Calculated properties

| Compound | Space group | System | Functional | Remark | Result |
|---|---|---|---|---|---|
| gaseous InCl3 | - | - | PBE0-D3(BJ) | - | molecular dipole moment 0.00 D; orbital energy of the HOMO -9.47 eV; calculated E_gap (HOMO-LUMO) 6.54 eV; zero-point vibrational energy 8.5 kJ mol⁻¹; S⦵(298 K) 336 J/(mol K); wavenumber of the strongest IR-active mode in the harmonic approximation 396 cm^-1 |
| WNiP | No. 189 | relaxed using the r2SCAN functional | PBEsol + Boltzmann transport with a constant mean free path | not checked against measurements | transverse orbital magnetoresistance Δρ/ρ at Bλ = 100 T nm (averaged over three axes) 0.89 %; transverse orbital magnetoresistance Δρ/ρ at Bλ = 1000 T nm (averaged over three axes) 27 %; longitudinal Lorentz-force magnetoresistance Δρ/ρ0 (three-axis mean, B × mean free path = 100 T nm) 0.27 %; longitudinal Lorentz-force magnetoresistance Δρ/ρ0 (three-axis mean, B × mean free path = 1000 T nm) 6.1 % |
| complex of MoOCl3 with CH3Cl produced in the gas-phase abstraction reaction between MoOCl4 and CH3 | - | doublet state | ωB97X-D3(BJ) | - | distance between the Mo and Cl atoms whose bond is broken in the reaction 2.62 Å; molybdenum-chlorine bond order from Mayer analysis for the bond that the reaction breaks 0.41; carbon–chlorine distance for the bond that the reaction forms 1.79 Å; Mayer bond index of the C-Cl bond that the reaction creates 0.91 |
| the reaction Mo(CO)3* → Mo(CO)2* + CO* on Mo/N-terminated β-Mo2N(001) | - | - | rev-vdW-DF2 | the saddle has no imaginary mode on a rigid slab | transition-state Mo–C bond length for the bond being broken 2.71 Å; q_ads(TS), net Bader charge -2.03 e; ZPE correction to the forward barrier -0.03 eV |
| electron-impact ion-pair formation from gas-phase Zr(SH) giving Zr⁺ + SH⁻ | - | - | B2GP-PLYP-D3(BJ)//ωB97X-D3(BJ) | not checked against measurements; a ground state's spin is unsure; an atom's spin-orbit lowering may be too small; the neutral has a lower form | thermochemical threshold Eth(0 K) 7.80 eV |
| gaseous Al(CF3)⁺ | - | doublet, cation of: (trifluoromethyl)aluminium | ωB97X-D3(BJ) | - | d(Al–C) 2.309 Å |
| gas-phase reaction RuO2 → RuO + O | - | - | r2SCAN-D4//PBE0-D3(BJ) | not checked against measurements; the program warned about an electronic state; spin-orbit coupling is treated only roughly | reaction enthalpy ΔrH at T = 298 K 517.9 kJ mol⁻¹ |
| amorphous InGaZnO4 of low density (5.53 g/cm³) | - | O atom (bonded to 2 In and 2 Zn; 2.44 Å from the defect) at an O vacancy (charge +2; the missing O was bonded to 2 In, 1 Ga and 1 Zn; nearest metals Zn at 2.2 Å, In at 2.5 Å, In at 2.6 Å, Ga at 3.0 Å and Ga at 3.3 Å) | DFT-r2SCAN | such values missed their lab check; a learned potential made the glass; includes a lasting rearrangement of the glass | nuclear quadrupole coupling constant C_Q of ¹⁷O 2.70 MHz; quadrupole asymmetry parameter η 0.62 |
| Cl in place of one W atom 5.1 Å below the Si-terminated tetragonal WSi2(112) surface | - | Cl relaxes off the site | rev-vdW-DF2 | - | vertical offset of Cl above the highest atoms of the clean substrate -5.42 Å; Cl displacement from the ideal lattice site 0.82 Å; nearest Cl–Si separation 2.11 Å; AIM atomic charge q_Cl -1.01 e; maximum displacement of the host atoms 0.28 Å |
| gas-phase reaction BF3(NH2Me) → BF3 + MeNH2 | - | - | a collision-limit estimate on CCSD(T)//PBE0-D3(BJ) | not checked against measurements | log10 k∞ (s⁻¹), upper bound, 200 °C 6.6; log10 k∞ (s⁻¹), upper bound, 300 °C 8.6; log10 k∞ (s⁻¹), upper bound, 400 °C 10.0 |
| rutile magnesium fluoride | No. 136 | Mg-site Si (Si_Mg), dopant-favourable growth limit, (Δμ_Si, Δμ_Mg) = (0, -2.82) eV with respect to the elements | r2SCAN with HSE06 band edges | an unsure finite-size correction; not checked against measurements | defect formation energy ΔHD,q (q = +2, EF = EV) -9.19 eV; formation energy for EF in the middle of the band gap 0.28 eV |
| single Cu adatom on hydroxylated α-Al2O3(0001), with 15.3 bridging OH per nm² | - | unreacted with the surface | HSE06+D3(BJ)//r2SCAN+rVV10 | the same calculation in r2SCAN+rVV10 missed its lab check | adsorption energy relative to the isolated gas-phase atom (positive = exothermic) 0.81 eV |
| monoclinic P21/c HfO2 with 3.12% cation-site Ca doping and 1.56% of O sites vacant for charge compensation | - | in-plane lattice fixed to the polar phase's (111) plane at +3% biaxial strain, most stable orientation of this phase, one Hf31CaO63 special quasirandom structure | DFT-r2SCAN | not checked against measurements | relative energy with respect to the ferroelectric Pca2_1 film -50.6 meV per formula unit |
| ZrO2 in the tetragonal P42/nmc structure with Ba replacing 3.12% of the cations, charge-balanced by vacancies on 1.56% of the O sites | - | in-plane lattice fixed to the polar phase's (111) plane at +2% biaxial strain, most stable orientation of this phase, one Zr31BaO63 special quasirandom structure | HSE06 on r2SCAN+rVV10 geometries | not checked against measurements; the tetragonal cell is distorted, and is tetragonal only on average | calculated electronic band gap (counting any defect levels) 5.14 eV |
| NiSi | Pnma | Na migration by the interstitial mechanism, axes b < a < c | DFT-r2SCAN | - | Bader charge on Na in the most stable configuration 0.74 e; local magnetic moment on Na in the most stable configuration 0.0 μ_B; defect relaxation volume in the ground state 23.9 Å3; closest Na-Si contact in the lowest-energy structure 2.49 Å; closest Na-Ni contact in the lowest-energy structure 2.53 Å |
| C-type yttrium oxide | - | H in an interstitial position (H_i) | DD-RSH-CAM | a lower state may be missing; the host's gap may be too wide; this method missed its lab check | (-/+) charge transition level above the VBM 4.59 eV; (-/+) charge transition level below the CBM 2.49 eV |